With rev-vdW-DF2//r²SCAN+rVV10, we obtain for BH3(ads) on a-SiO2, OH site density 4.1 /nm² (molecularly adsorbed at 0.69 per nm²) (remark: the same calculation in r2SCAN+rVV10 missed its lab check; one small patch, and a learned potential made the glass; the surface is metastable, as it has a lower form; at best metastable, as a reacted form is lower in r2SCAN+rVV10) an adsorption energy E_ads, with ½ E(B2H6) as the adsorbate reference of 0.08 eV.
Calculations on one He atom on free-standing graphene with a Stone-Wales defect with RPBE-D3(0) on r²SCAN+rVV10 geometries (remark: r2SCAN+rVV10 missed its lab check on the few such cases measured) yield an adsorption energy E_ads in the physisorbed state (negative when bound) of -0.028 eV.
Calculations on adsorption structure of AlCl3 on bare, non-hydroxylated m-ZrO2(001) (molecularly adsorbed at 0.93 per nm²) with rev-vdW-DF2//r²SCAN+rVV10 (remark: not checked against measurements; the surface is metastable, as it has a lower form; at best metastable, as a reacted form is lower in r2SCAN+rVV10) yield an adsorption energy E_ads, with ½ E(Al2Cl6) as the adsorbate reference of -2.49 eV.
Calculations on an adatom of silicon on the RuAl(100) surface terminated by aluminum atoms (Si at 1.4 at./nm², strongest binding site) with RPBE on rescaled rev-vdW-DF2 geometries (remark: the same calculation in rev-vdW-DF2 missed its lab check on pure metals) yield an adsorption energy (Si taken from solid Si, negative if exothermic) of 0.09 eV.
With r²SCAN+rVV10, we obtain for AlMe2Cl adsorbed on Ru(0001), with a quarter layer of O in hcp hollows (2×2) (molecularly adsorbed at 0.99 per nm²) (remark: not checked against measurements) an Ead with ½ E([AlMe2Cl]2) as the gas-phase reference of -1.62 eV.
With HSE06-D3//r²SCAN+rVV10, we obtain for AlMe2Cl adsorbed on bare bixbyite In2O3(111) (molecularly adsorbed at 0.56 per nm²) (remark: not checked against measurements) an Ead with ½ E([AlMe2Cl]2) as the gas-phase reference of -2.49 eV.
Calculations on AlMe3 adsorbed on the bare (10-10) surface of GaN (molecularly adsorbed at 1.01 per nm²) with RPBE-D3//r²SCAN+rVV10 (remark: not checked against measurements; partly dissociated, with a bond stretched by over 18%; at best metastable, as a reacted form is lower in r2SCAN+rVV10) yield a binding energy relative to ½ Al2Me6(g) (negative = more stable than the free dimer) of -1.69 eV.
With ωB97M-V//r²SCAN+rVV10, we obtain for AlCl3 on fluorinated α-Al2O3(0001), terminal F density 5.1 nm⁻², bridging F density 5.1 nm⁻² (molecularly adsorbed at 0.73 per nm²) (remark: not checked against measurements) an adsorption energy E_ads, with ½ E(Al2Cl6) as the adsorbate reference of -0.88 eV.
Calculations on an adatom of fluorine on the CoSi2(111) surface terminated by silicon atoms (F at 2.0 at./nm², strongest binding site) with BEEF-vdW on rescaled rev-vdW-DF2 geometries (remark: the same calculation in rev-vdW-DF2 missed its lab check on pure metals; the thin clean slab is slightly more stable with its upper planes slid) yield an adsorption energy (F taken from gaseous HF minus ½ H2, negative if exothermic) of -1.18 eV.
With r²SCAN+rVV10, we obtain for AlMe2Cl adsorbed on bare amorphous HfO2 (molecularly adsorbed at 0.84 per nm²) (remark: not checked against measurements; one small patch, and a learned potential made the glass) an Ead with ½ E([AlMe2Cl]2) as the gas-phase reference of -2.55 eV.
Calculations on trimethylaluminum (TMA) adsorbed on clean Cu(111) (molecularly adsorbed at 1.14 per nm²) with rev-vdW-DF2 (remark: the same calculation in r2SCAN+rVV10 missed its lab check) yield a binding energy relative to ½ Al2Me6(g) (negative = more stable than the free dimer) of -0.34 eV.
Calculations on one Cl2 molecule interacting with a free-standing graphene sheet with a ring hexavacancy whose 6 edge atoms are each bonded to one H atom with rev-vdW-DF2 on r²SCAN+rVV10 geometries (remark: r2SCAN+rVV10 missed its lab check on the few such cases measured; the molecule can also react with the sheet) yield an adsorption energy E_ads in the physisorbed state (negative when bound) of -0.300 eV.
Calculations on a single NH3 molecule on a free-standing h-BN monolayer with a pore formed by removing one six-membered ring and passivating each of the 6 edge atoms with one H with r²SCAN+rVV10 (remark: r2SCAN+rVV10 missed its lab check on the few such cases measured; the molecule can also react with the sheet) yield an adsorption energy E_ads in the physisorbed state (negative when bound) of -0.244 eV.
Calculations on H_ad on NiSi(111) (mixed Ni/Si termination) (axes b < a < c, 1.3 H atoms/nm², most stable site) with r²SCAN+rVV10 on rescaled rev-vdW-DF2 geometries (remark: the same calculation in rev-vdW-DF2 missed its lab check on pure metals) yield a ΔE_ads for ½ H2(g) + * → H* (negative if exothermic) of -0.77 eV.
With RPBE-D3//r²SCAN+rVV10, we obtain for AlMe2Cl adsorbed on fluorinated wurtzite ZnO(0001), with 5.6 bridging F per nm² (molecularly adsorbed at 0.92 per nm²) (remark: not checked against measurements; the slab has an unscreened polarization field; at best metastable, as a reacted form is lower in r2SCAN+rVV10; a bond of the surface opens) an Ead with ½ E([AlMe2Cl]2) as the gas-phase reference of -1.64 eV.
Calculations on BH3(ads) on clean Mo(110) (molecularly adsorbed at 0.89 per nm²) with vdW-DF2 (remark: the same calculation in r2SCAN+rVV10 missed its lab check) yield an adsorption energy E_ads, with ½ E(B2H6) as the adsorbate reference of -1.31 eV.